{"compound": "bare anatase TiO2(101)", "system": "surface Ti atom (bonded to 5 O, and to F of the adsorbate; 0.4 Å below the adsorbate-free surface's top heavy atom; one of 2 alike) beside reacted XeF2 (split into Xe (with no bond to the surface) and 2 × F (on Ti)), coverage 0.86 per nm²", "method": "r2SCAN ΔSCF on r2SCAN+rVV10 geometries", "remark": "its lab check passed, but had no case like this; its calibration, in a metal, may not carry over; other products may be lower; less sure, as electrons probably drifted into a level that the hole pulls down; less sure for a transition metal in a compound", "core-level Ti 2p3/2 binding energy (from the vacuum level of the adsorbate-free surface, calibrated to one measured line) [eV]": 463.51}
{"compound": "non-crystalline In–Ga–Zn oxide with [In]:[Ga]:[Zn] = 2:1:1", "system": "O atom (bonded to 4 In at 2.02 to 2.37 Å), quenched sample no. 8, free of defects", "method": "HSE06 on r2SCAN geometries", "remark": "such values missed their lab check; a learned potential made the glass", "quadrupole coupling C_Q of ¹⁷O [MHz]": -2.39}
{"compound": "metathesis reaction SnCl2 + SiH2Cl2 → SnHCl + SiHCl3 in the gas phase", "method": "transition-state theory with Eckart tunneling on CCSD(T)//ωB97X-D3(BJ)", "remark": "not checked against measurements; its basis overbinds saddles with such heavy atoms, so the barrier is probably too low", "log10 of the rate constant in cm³ molecule⁻¹ s⁻¹ (100 °C, high-pressure limit)": -24.3, "log10 of the rate constant in cm³ molecule⁻¹ s⁻¹ (200 °C, high-pressure limit)": -22.3, "log10 of the rate constant in cm³ molecule⁻¹ s⁻¹ (300 °C, high-pressure limit)": -21.0, "log10 of the rate constant in cm³ molecule⁻¹ s⁻¹ (400 °C, high-pressure limit)": -20.1}
{"compound": "α-aluminium oxide", "system": "point defect Ta_Al, charge 0, spin 1, about C3 symmetry, nucleus: Al with 6 O at 1.84 to 1.97 Å, 2.85 Å from the atom with the most spin, mean of 3 alike", "method": "DD-PBE0 on HSE06 geometries", "quadrupole coupling eQVzz/h of ²⁷Al [MHz]": -2.21, "net spin on the atom (in its Voronoi cell) [electrons]": 0.006}
{"compound": "monoclinic hafnium dioxide", "system": "Lu_Hf–Cu_i, charge +1, spin 1/2, about C1 symmetry, nucleus: O with 1 Cu at 1.91 Å, 2 Hf at 2.11 to 2.18 Å and 1 Lu at 2.25 Å, 1.91 Å from the atom with the most spin", "method": "r2SCAN on HSE06 geometries", "quadrupole coupling eQVzz/h of ¹⁷O [MHz]": -3.94, "net spin on the atom (in its Voronoi cell) [electrons]": 0.105}
{"compound": "H-decorated V_Si near the HfSiO4/Si(001) interface", "system": "3.1 Å beneath the top (001) surface of Si in contact with HfSiO4, interface 1", "method": "HISS", "remark": "one site in one model; includes a wider rearrangement of the stack; the defect moves or rebonds away from this site; its depth differs with its charge; not checked against measurements", "binding energy (positive if bound) relative to a free H atom (Fermi level at the VBM of Si) [eV]": 2.25}
{"compound": "a single Ni adatom on Au(111) under 3% of biaxial tension", "method": "r2SCAN+rVV10", "remark": "this method missed its lab check on metal adatoms; functionals disagree on its spin", "adsorption energy from the free atom (negative if bound) [eV]": -3.221}
{"compound": "protolytic elimination of CH4 from Al(CH3O)(CH3)Cl + CH3OH to form Al(CH3O)2Cl in the gas phase", "method": "PW6B95-D3(BJ)//ωB97X-D3(BJ)", "reaction enthalpy at 298 K [kJ/mol]": -123.1}
{"compound": "tetragonal (P42/nmc) ZrO2 with Ce on 12.5% of the cation sites", "system": "clamped to the polar phase's (001) plane at +2% biaxial strain, in its own lowest orientation, one quasi-random Zr28Ce4O64 cell", "method": "HSE06 on r2SCAN+rVV10 geometries", "remark": "not checked against measurements; the tetragonal cell is distorted, and is tetragonal only on average", "highest filled level relative to the polar Pca21 film's (aligned at the anions) [eV]": -0.07, "lowest empty level relative to the polar Pca21 film's (aligned at the anions) [eV]": 0.20}
{"compound": "non-crystalline In-Zn oxide of metal composition In:Zn = 1:5", "system": "O atom (bonded to 3 Zn; to 4 Zn without the defect; 3.89 Å from the defect) at interstitial H (charge +1; as a hydroxyl; nearest metals Zn at 2.2 Å, Zn at 2.3 Å, Zn at 2.4 Å, Zn at 2.5 Å and Zn at 2.6 Å)", "method": "HSE06 on r2SCAN geometries", "remark": "such values missed their lab check; a learned potential made the glass", "quadrupole coupling C_Q of ¹⁷O [MHz]": 3.40}
{"compound": "C-type yttrium(III) oxide", "system": "point defect Ni_Y, at the Y site with 6 O neighbors (average distance 2.28 Å), spin moment 2 μB in the -1 charge state and 1 μB in the -2 charge state, with the -2 charge state in a metastable structure", "method": "HSE", "remark": "from an extrapolated curve; such values missed their lab check", "relaxation energy (charge -2, from the geometry of charge -1) [eV]": 1.75}
{"compound": "α-cristobalite SiO2(101) with 4.9 single silanols per nm²", "system": "band of the O-H stretch of hydrogen-bonded OH bonded to Si (the lower in wavenumber of 2 such; 2 modes per cell) at the reacting site after the step Ge-O-H* + HfCl4 → Ge-O-HfCl3* + HCl (earlier: GeCl4 binds at O-H and loses Cl as HCl, then H2O replaces the grafted group's Cl with OH, releasing HCl (three times)), 1.6 nm² cell", "method": "rev-vdW-DF2", "remark": "the product may have lower forms", "mean length of the stretching bonds [Å]": 0.991}
{"compound": "adsorbate-free θ-phase TaN(0001) with Ta as the top layer", "system": "ordered monolayer of the thiol C18H38S (R-SH → RS* + ½ H2, R = octadecyl), Γ = 5.38 molecules nm⁻², 2/cell", "method": "BEEF-vdW on rev-vdW-DF2 geometries", "remark": "this kind of calculation missed its lab check; such changes were mostly too negative", "change in work function on coating [eV]": -2.47}
{"compound": "wurtzite AlN", "space_group": "P63mc", "system": "Y on Al's site next to Zr on Al's site, charge 0, spin 1/2, about Cs symmetry, nucleus: Al with 4 N at 1.84 to 1.90 Å, 5.59 Å from the atom with the most spin, mean of 2 alike", "method": "DD-PBE0 on HSE06 geometries", "remark": "rough, as it's sensitive to the k-mesh; the isotropic part lacks core polarization", "isotropic ²⁷Al hyperfine coupling a [MHz]": 4.08, "axial ²⁷Al hyperfine coupling b (A∥ = a + 2b) [MHz]": 0.25}
{"compound": "clean W(110) surface", "system": "surface W atom (bonded to H and 10 W, and to Si of the adsorbate; level with the adsorbate-free surface's top heavy atom; one of 3 alike) beside the adsorbed product of the step SiH3* → SiH2* + H* (earlier: SiH4 dissociates at its bond to H), coverage = 0.88/nm2", "method": "RPBE ΔSCF on r2SCAN+rVV10 geometries", "remark": "its lab check passed, but had no case like this; the product may have lower forms", "core-level W 4f7/2 binding energy (from the Fermi level, calibrated to one measured line) [eV]": 31.17, "core-level W 4f7/2 binding-energy shift (relative to the substrate's own line) [eV]": -0.22}
{"compound": "single Mg-for-Mo substitution 0.1 Å deep in the Mo/Si-terminated (110) slab of tetragonal MoSi2", "method": "rev-vdW-DF2", "height of Mg above the clean surface's top atoms [Å]": 0.32, "displacement of Mg from the lattice site [Å]": 0.42, "distance from Mg to the nearest Si [Å]": 2.71, "Bader charge of Mg [e]": 1.43, "largest displacement of a host atom [Å]": 0.10}
{"compound": "nitrided SiO2 layer on (001)-oriented Si", "system": "O atom (bonded to 1 P at 1.63 Å and 1 Si at 1.63 Å with an angle of 126°; bonded to the added P; 4.4 Å into the amorphous SiO2 from the other interface) at a Si dangling bond (backed by three O) with P in place of the Si (charge 0; 5.9 Å into the amorphous SiO2 from the interface) in a stack", "method": "r2SCAN ΔSCF on HSE06 geometries", "remark": "atoms' shifts narrowly missed their lab check; one small model of the interface", "core-level O 1s binding-energy shift (relative to the same atom without the defect) [eV]": 0.09}
{"compound": "amorphous In-Ga oxide (In:Ga = 2:1)", "system": "O atom (bonded to 2 In and 2 Ga; 2.92 Å from the defect) at interstitial H (charge +1; as a hydroxyl; nearest metals Ga at 2.4 Å, Ga at 2.4 Å, Ga at 2.4 Å, In at 2.8 Å and In at 2.9 Å)", "method": "r²SCAN", "remark": "such values missed their lab check; a learned potential made the glass", "quadrupole coupling C_Q of ¹⁷O [MHz]": 1.71, "field-gradient asymmetry η": 0.48}
{"compound": "C54 TiSi2(001)/bcc Ta(110) coincidence interface with W at a substitutional Ti site", "system": "one impurity atom per 1.18 nm², supercell of 6:15 surface unit cells, 10.7° in-plane rotation, 1.6% and 0.2% strain applied to tantalum, indexed with a < b < c", "method": "r²SCAN", "remark": "this method missed its lab check; an idealized interface, with no sites tried inside the Ta; the conductor would break within itself first", "Rice-Wang change in the work of separation per solute atom (negative if embrittling) (solute on the TiSi2 fracture surface) [eV]": 0.13, "change in the work of separation per area (solute on the TiSi2 fracture surface) [J/m²]": 0.02}
{"compound": "metathesis reaction Ni(CH2CHCH2)2 + Ga(CH3)3 → Ni(CH2CHCH2)(CH3) + Ga(CH2CHCH2)(CH3)2 in the gas phase", "method": "PW6B95-D3(BJ)//ωB97X-D3(BJ)", "remark": "not checked against measurements", "reaction enthalpy at 298 K [kJ/mol]": 147.9}
{"compound": "gaseous S(NEtMe)2", "system": "name: bis(ethylmethylamido)sulfur", "method": "binary-encounter-Bethe (BEB) theory on Hartree-Fock orbitals with an ωB97M-V threshold", "remark": "not checked against measurements", "electron-impact ionization rate coefficient (Maxwellian electrons, kT = 2 eV) [m³/s]": 7.2e-16, "electron-impact ionization rate coefficient (Maxwellian electrons, kT = 3 eV) [m³/s]": 5e-15, "electron-impact ionization rate coefficient (Maxwellian electrons, kT = 5 eV) [m³/s]": 3.1e-14, "electron-impact ionization rate coefficient (Maxwellian electrons, kT = 10 eV) [m³/s]": 1.6e-13}
{"compound": "AlSb (F-43m) with Te on 3.12% of the Sb sites (5.4×10²⁰ cm⁻³)", "system": "periodic array of neutral dopants, at the undoped r2SCAN+rVV10 lattice, no spin-orbit coupling", "method": "TASK on r2SCAN geometries", "remark": "the same calculation in HSE06 missed its lab check", "computed change in the band gap (undoped host with as many electrons in jellium) [eV]": -0.038}
{"compound": "Ruddlesden-Popper Sr4Zr3O10", "system": "(001) film at -2% biaxial strain, space group P21/c", "method": "GGA-PBEsol", "remark": "not checked against measurements; the Ruddlesden-Popper cell can't hold tilts that may lower it", "lowest zone-center optical phonon (34-atom cell, no LO-TO splitting) [cm-1]": 68, "highest zone-center optical phonon (34-atom cell, no LO-TO splitting) [cm-1]": 799}
{"compound": "non-crystalline In–Ga–Zn oxide with [In]:[Ga]:[Zn] = 1:1:2", "system": "In atom (with a share of the trapped electrons; neighbours O at 2.17, 2.18, 2.50 and 2.53 Å; nearest metal Zn at 2.66 Å; 1.79 Å from the defect) at an O vacancy holding one H (charge -1; as H on metal; the missing O was bonded to 1 In and 3 Zn; nearest metals Zn at 1.7 Å, In at 1.8 Å, Zn at 2.2 Å, Zn at 2.5 Å and Zn at 3.5 Å)", "method": "r2SCAN ΔSCF", "remark": "not checked against measurements; a learned potential made the glass; it may ionize in a larger cell; metals trap two of the electrons, and in HSE06 such forms are almost never as stable as charge +1; without the cell's charged background, about 0.2 eV higher per unit of positive charge", "core-level In 3d binding-energy shift (relative to its element's mean in the defect-free film) [eV]": -0.81}
{"compound": "zirconium disilicide", "space_group": "Cmcm", "system": "vanadium diffusion by exchange with a vacancy, Zr-site substitution with a V_Zr partner, c < a < b setting", "method": "r²SCAN", "remark": "not checked against measurements; an upper bound; activation energies built on it missed their lab check", "migration barrier (along [100]) [eV]": 4.47, "upper bound on the migration barrier (within the (010) plane) [eV]": 4.59, "upper bound on the migration barrier (in all three dimensions) [eV]": 5.68, "top of the highest hop in which the guest moves (above the lowest guest-vacancy pair) [eV]": 3.80}
{"compound": "clean Mo(110) surface", "system": "one impact of a neutral 5 eV F atom, normal incidence, impact line 0.87 Å from a top Mo atom and 0.84 Å from another Mo atom 2.1 Å below the top, slab at 0 K, at peak force on the projectile", "method": "PBEsol on r2SCAN geometries", "remark": "not checked against measurements; one trajectory, not a mean", "potential energy (relative to the slab at rest and the projectile far away) [eV]": 1.14}
{"compound": "cubic diamond (carbon)", "system": "B_C–C_i, charge 0, C1 but nearly Cs symmetry, local vibrational mode: the highest of 2, mainly a stretch of C-C", "method": "PBEsol at r2SCAN's lattice", "harmonic wavenumber [cm-1]": 2042}
{"compound": "m-zirconium oxide", "system": "Cl_O–O_i, charge -2, spin 1/2, on the O site with 3 Zr at a mean 2.09 Å, about C1 symmetry, nucleus: Zr with 7 O at 2.06 to 2.28 Å, 3.15 Å from the atom with the most spin", "method": "DD-PBE0 on HSE06 geometries", "remark": "not checked against measurements", "quadrupole coupling eQVzz/h of ⁹¹Zr [MHz]": -11.5}
{"compound": "one H2O molecule on free-standing monolayer 1H-MoS2 with a hole of one ring (three Mo and three S columns)", "system": "at the transition state for passing through", "method": "r2SCAN+rVV10", "remark": "the empty sheet may be in a higher spin state; the gas bonds to the opening on its way, and may stay there; the molecule can also react with the sheet", "deformation energy of the sheet [eV]": 0.00}
{"compound": "one added water molecule, intact or split into two hydroxyls, in amorphous In-Zn oxide (In:Zn = 1:3)", "system": "mean over near-void sites", "method": "HSE06 (relaxed in HSE06)", "remark": "a learned potential made the glass; not checked against measurements, and a related check on crystals missed; the sites that gave a value needn't be typical", "energy as two hydroxyls less that as the whole molecule [eV]": -0.51}
{"compound": "amorphous In-Ga-Zn oxide (In:Ga:Zn = 2:1:3)", "system": "metal with a share of the trapped electrons at an O vacancy holding one H (charge -1; with two electrons trapped on metals)", "method": "LAK ΔSCF on r2SCAN geometries", "remark": "not checked against measurements; a learned potential made the glass; without the cell's charged background, about 0.2 eV higher per unit of positive charge; most sites may ionize in a larger cell; some sites include a lasting rearrangement of the glass; most sites are probably less stable than at charge +1", "core-level Ga 2p binding-energy shift (relative to its element's mean in the defect-free film, mean over 6 sites where that is Ga) [eV]": -0.66, "core-level Ga 2p binding-energy shift (relative to its element's mean in the defect-free film, lowest of 6 sites where that is Ga) [eV]": -0.99, "core-level Ga 2p binding-energy shift (relative to its element's mean in the defect-free film, highest of 6 sites where that is Ga) [eV]": -0.29}
{"compound": "gallium(III) nitride", "system": "Al_Ga–Li_Ga, M_tot = 1 μ_B at q = -1, M_tot = 0 μ_B at q = -2", "method": "HSE", "mass-weighted displacement ΔQ between the charge states (-1/-2) [amu^½ Å]": 1.79, "largest displacement of an atom between the charge states (-1/-2) [Å]": 0.24}